Simulation summary

amorphous SiO2 with a free OH coverage of 1.4 per nm², reaction Si* + 2 Al(CH3)3(g) → [2 Al in Si's place, with 2 CH3 adsorbed]* + Si(CH3)4(g) at a top Si atom (originally bonded to 4 O), lateral cell area of 1.45 nm²
functional: ωB97M-V//r2SCAN+rVV10
remark: not checked against measurements; a state may be metastable; another Si also takes a fifth neighbour, which the equation doesn't show; one patch of a glass that a learned potential made; the site is in a strained three-membered ring; the surface is metastable, as it has a lower form
calculated reaction energy of the conversion reaction: -4.94 eV